Li2ZnGeS4 in Pna21 was studied in r2SCAN meta-GGA, where its distance to the next valence band equals 0.01 eV.
C₁₆H₁₂ClFO₂S in P-1, No. 2 was studied in r2SCAN+rVV10, where its distance to the next valence band equals 0.04 eV.
Na3AuH4 in Pmn21 was studied in r2SCAN meta-GGA, where its distance to the next valence band equals 0.30 eV.
Within r2SCAN+rVV10, In₂HgTe₂Se₂ in P1, No. 1 is found to have a distance to the next valence band of 0.05 eV.
KLiYCl5 in C2/c was studied in r2SCAN+rVV10, where its distance to the next valence band equals 0.00 eV.
Re₂CdBa₄O₁₂ in R3m, No. 160 was studied in r2SCAN meta-GGA, where its distance to the next valence band equals 0.00 eV.
Within r2SCAN+rVV10, Mg₄CsAsP₂ in P4/mmm, No. 123 is found to have a distance to the next valence band of 0.09 eV.
Within r2SCAN meta-GGA, Sn₄BiLa₃O₁₄ in R-3m, No. 166 is found to have a distance to the next valence band of 0.00 eV.
TaK₃S₄ in Pnma, No. 62 was studied in r2SCAN+rVV10, where its distance to the next valence band equals 0.04 eV.
Au₂PtMgO₄ in P2/m, No. 10 was studied in r2SCAN meta-GGA, where its distance to the next valence band equals 0.66 eV.
(NH4)2C2O4·H2O in P21212 was studied in r2SCAN+rVV10, where its distance to the next valence band equals 0.00 eV.
Within r2SCAN meta-GGA, Sc₂O₂Se in I4/mmm, No. 139 is found to have a distance to the next valence band of 1.15 eV.
Ag₃AsS₃ in R3c, No. 161 was studied in r2SCAN meta-GGA, where its distance to the next valence band equals 1.18 eV.
Within r2SCAN+rVV10, TiRbSe₃ in P-1, No. 2 is found to have a distance to the next valence band of 0.32 eV.
SrTlO₂Cl in P2₁/m, No. 11 was studied in r2SCAN meta-GGA, where its distance to the next valence band equals 0.00 eV.
Within r2SCAN meta-GGA, SnPbAg₂F₈ in P2/m, No. 10 is found to have a distance to the next valence band of 0.22 eV.
Within r2SCAN meta-GGA, Mo₄ThNa₄O₁₆ in I4₁/a, No. 88 is found to have a distance to the next valence band of 0.00 eV.
AuGaO2 in R-3m was studied in r2SCAN meta-GGA, where its distance to the next valence band equals 1.56 eV.
GeO₂ in I4/m, No. 87 was studied in r2SCAN meta-GGA, where its distance to the next valence band equals 0.01 eV.
TiSrBaS₄ in P2₁/m, No. 11 was studied in r2SCAN+rVV10, where its distance to the next valence band equals 0.06 eV.
Within r2SCAN+rVV10, Rb2PH in Pnma is found to have a distance to the next valence band of 0.00 eV.
Within r2SCAN+rVV10, AgNO₂ in Imm2, No. 44 is found to have a distance to the next valence band of 0.90 eV.
Within r2SCAN meta-GGA, NaCuCdSe2 in P2/c is found to have a distance to the next valence band of 0.35 eV.
Y₂SCl₄ in C2/c, No. 15 was studied in r2SCAN meta-GGA, where its distance to the next valence band equals 0.00 eV.
Within r2SCAN+rVV10, AgRb₅P₂ in P6₃/mmc, No. 194 is found to have a distance to the next valence band of 0.00 eV.
Within r2SCAN meta-GGA, Al₅P₃S₃ in Pmm2, No. 25 is found to have a distance to the next valence band of 0.31 eV.
C₁₂H₂₈N₂O₄Pd in P-1, No. 2 was studied in r2SCAN+rVV10, where its distance to the next valence band equals 0.07 eV.
C₄H₈ClN in P2₁/c, No. 14 was studied in r2SCAN+rVV10, where its distance to the next valence band equals 0.00 eV.
Within r2SCAN meta-GGA, NaSr₃Be₃B₃O₉F₄ in R3m, No. 160 is found to have a distance to the next valence band of 0.37 eV.
ZnBaSiS₄ in Fdd2, No. 43 was studied in r2SCAN+rVV10, where its distance to the next valence band equals 0.00 eV.
Within r2SCAN+rVV10, BeK₂Rb₂P₂ in R-3m, No. 166 is found to have a distance to the next valence band of 0.06 eV.
Within r2SCAN+rVV10, Ag3CuS2 in R-3m is found to have a distance to the next valence band of 0.00 eV.